1. gas-phase ion-pair formation e⁻ + AlEt2Cl → AlEtCl⁻ + C2H5⁺ + e⁻: PBE0-D3(BJ)//ωB97X-D3(BJ) (remark: not checked against measurements) thermochemical threshold energy at 0 K 9.82 eV
2. the gas-phase dissociative ionization e⁻ + CoI → Co⁺ + I + 2 e⁻: B2GP-PLYP-D3(BJ)//ωB97X-D3(BJ) (remark: not checked against measurements; includes a large, rough spin-orbit shift) thermochemical threshold energy at 0 K 10.25 eV
3. gas-phase dissociative ionization e⁻ + Mo(NtBu)2Me2 → Mo(NtBu)Me2 + NtBu⁺ (rearranged) + 2 e⁻: r²SCAN-D4//ωB97X-D3(BJ) (remark: not checked against measurements; the double hybrid and the other functionals disagree) thermochemical threshold energy at 0 K 10.98 eV
4. the gas-phase ion-pair formation e⁻ + Si(allyl)Me3 → SiMe3⁺ + allyl⁻ + e⁻: PBE0-D3(BJ)//ωB97X-D3(BJ) (remark: not checked against measurements) thermochemical threshold energy at 0 K 8.91 eV
5. gas-phase electron-impact dissociative ionization SnF2Br2 + e⁻ → F⁺ + SnFBr2 + 2e⁻: PBE0-D3(BJ)//ωB97X-D3(BJ) (remark: not checked against measurements) thermochemical threshold energy at 0 K 21.81 eV
6. the gas-phase dissociative electron attachment e⁻ + MgI(OH) → MgI⁻ + OH: ωB97M-V//ωB97X-D3(BJ) (remark: not checked against measurements) thermochemical threshold energy at 0 K 2.81 eV
7. gas-phase electron-impact dissociative ionization e + AlCl(SH) → Al(SH)⁺ + Cl + 2e: ωB97M-V//ωB97X-D3(BJ) (remark: not checked against measurements) thermochemical threshold energy at 0 K 11.73 eV
8. reaction SnF4(C2H4)(g) + e⁻ → SnF4⁺(g) + C2H4(g) + 2e⁻: PBE0-D3(BJ)//ωB97X-D3(BJ) (remark: not checked against measurements) thermochemical threshold energy at 0 K 14.20 eV
9. gas-phase DEA reaction ZnH(OH) + e⁻ → Zn(OH)⁻ + H: B2GP-PLYP-D3(BJ)//ωB97X-D3(BJ) (remark: not checked against measurements) thermochemical threshold energy at 0 K 1.86 eV
10. gas-phase dissociative ionization e⁻ + GeCl2(OiPr) → GeCl2 + OiPr⁺ (rearranged) + 2 e⁻: r²SCAN-D4//ωB97X-D3(BJ) (remark: not checked against measurements) thermochemical threshold energy at 0 K 7.49 eV
11. the gas-phase dissociative electron attachment e⁻ + SiCpF → SiCp⁻ (rearranged) + F: PBE0-D3(BJ)//ωB97X-D3(BJ) (remark: not checked against measurements; a ground state's spin is unsure) thermochemical threshold energy at 0 K 5.50 eV
12. gas-phase dissociative ionization e⁻ + dmbd → CH3C(CH2)C(CH)CH3⁺ (rearranged) + H + 2 e⁻, parent molecule: 2,3-dimethyl-1,3-butadiene: CCSD(T)//ωB97X-D3(BJ) thermochemical threshold energy at 0 K 11.08 eV